Calculated properties

* Ga2BiSb (space group P-4m2): RPA@r2SCAN enthalpy of mixing ΔH_mix from the F-43m end members GaSb and GaBi 5.020 meV atom⁻¹